DFT results

Formula; System; Functional; Remark; Result; expt.
Zr_Mo at the Mo(110)/4H-SiC(0001) interface; 1.22×10¹⁴ per cm²; HSE06; "the cell has a built-in field; an idealized interface; the same calculation in r2SCAN failed its lab check on Si and Ge"; "Schottky barrier height for electrons 2.02 eV; p-type SBH 1.12 eV"; -
Os (0001) deposited on Pb-terminated tetragonal perovskite-type PbTiO₃ (100); -; r²SCAN+rVV10 with HSE06 band edges; -; n-type SBH 1.03 eV; -
TiTc (110)/MgPSe₃ (0001) stack; -; r²SCAN+rVV10 with HSE06 band edges; this method failed a lab check: a barrier's change between two metals on one substrate; "n-type SBH 1.63 eV; p-type SBH 1.38 eV"; -
substitutional Pt on the Ni site at the NiSi₂(111)/Si(111) interface, type B orientation; 1.95×10¹⁴ per cm²; HSE06; "an idealized interface; the same calculation in r2SCAN failed its lab check"; "Schottky barrier height for electrons 0.86 eV; p-type SBH 0.29 eV"; -
4H-SiC (0001) with a CoSi overlayer; -; r²SCAN with HSE06 band edges; this method failed its lab check; "n-type SBH 1.24 eV; p-type SBH 1.89 eV"; CoSi on SiC (α): Schottky barrier for electrons 1.05 eV (n-type, polycrystalline silicide contact)
LaBi (100)/Cu₂ZnSnS₄ (100) stack; -; r²SCAN+rVV10 with HSE06 band edges; this method failed a lab check: a barrier's change between two metals on one substrate; "n-type SBH 0.35 eV; p-type SBH 0.98 eV"; -
Fm-3m LaBi(100) on Cmcm CsCuO(010); -; r²SCAN+rVV10 with HSE06 band edges; this method failed a lab check: a barrier's change between two metals on one substrate; "n-type SBH 0.09 eV; p-type SBH 2.10 eV"; -
amorphous Tm0.8Y0.2O1.5 on GaN; -; r²SCAN with hybrid band edges; "a learned potential made the glass; this method failed a lab check: barrier for electrons; 4f levels left out"; ΔEc (insulator relative to the semiconductor) 1.175 eV; -
ZnO (0001) with a Rh₂Sn overlayer; -; r²SCAN with HSE06 band edges; this method failed its lab check; "n-type SBH -0.37 eV; p-type SBH 2.87 eV"; -
Pm-3m PrMg(110) on C2/c SrAl4O7(110); -; r²SCAN+rVV10 with HSE06 band edges; "this method failed a lab check: a barrier's change between two metals on one substrate; 4f levels left out"; "n-type SBH 1.07 eV; p-type SBH 4.52 eV"; -
1L ZrSe₂/NbN (100) interface; -; r²SCAN+rVV10 with HSE06 band edges; this method failed a lab check: a barrier's change between two contacts, against spectra; "n-type SBH 0.22 eV; p-type SBH 0.822 eV"; -
NbTe₂ (201̄)/Sr₃SiO (100) stack; -; r²SCAN+rVV10 with HSE06 band edges; this method failed a lab check: a barrier's change between two metals on one substrate; "n-type SBH 0.81 eV; p-type SBH -0.12 eV"; -
Fddd TiGe2(001) on Fm-3m CaSe(100); -; r²SCAN+rVV10 with HSE06 band edges; this method failed a lab check: a barrier's change between two metals on one substrate; "n-type SBH 1.02 eV; p-type SBH 1.83 eV"; -
β-Ga₂O₃ (001) with a TaC overlayer; -; r²SCAN with HSE06 band edges; this method failed its lab check; "n-type SBH -0.10 eV; p-type SBH 4.29 eV"; -
Al-for-Ga/In substitution at the TiN(001)/In₀.₅Ga₀.₅As(001) heterointerface; 1.44×10¹⁴ per cm²; r2SCAN; "the Fermi level reaches a band edge; an idealized interface; this method failed its lab check on Si and Ge"; "Schottky barrier height for electrons -0.26 eV; p-type SBH 0.55 eV"; -
Si (110) with a Ti₅Si₃ overlayer, with Sc segregation; -; r²SCAN with HSE06 band edges; this method failed its lab check; "n-type SBH 0.27 eV; p-type SBH 0.85 eV"; -